We ran r²SCAN+rVV10 on La4CoIn [C2/m] and found that its density is 6.88 g/cc, its decomposition energy ΔEd (compound minus competing phases) is 27 meV per atom, its cohesive energy Ec is 4.35 eV atom⁻¹ and its total DOS at the Fermi energy is 0.84 per eV per atom.